Calculated properties

Within Boltzmann equation in r²SCAN, tetragonal Y2SiTe [I41/amd] (temperature: 300, grain: 50) is found to have a r2SCAN BTE mode-averaged phonon linewidth normalized by frequency at 300 K of 0.85 % and a ratio of coherence conductivity κ_c to total lattice thermal conductivity κ_L at 300 K (BTE with the r2SCAN functional) of 1.30 %.

Within hybrid DFT (HSE06), tetragonal Cu6TaNbTe8 [P-4m2] is found to have a calculated E_gap of 1.62 eV.